- adsorbate-free W (110) facet, surface W atom (bonded to 10 W, and to N of the adsorbate; 0.1 Å above the adsorbate-free surface's top heavy atom; one of 4 alike) beside reacted Ta(NMe2)5 (split into C8H24N4Ta (on W) and C2H6N (on W)), coverage = 0.88/nm2: r²SCAN ΔSCF on r²SCAN+rVV10 geometries (remark: its lab check passed, but had no case like this; other products may be lower) Fermi-referenced W 4f7/2 XPS binding energy calibrated to a single measured peak 31.24 eV, XPS chemical shift of W 4f7/2 from the substrate component -0.15 eV, initial-state contribution to the W 4f7/2 core-level shift relative to the substrate peak 0.04 eV, final-state term of ΔEB(W 4f7/2) relative to the substrate peak -0.19 eV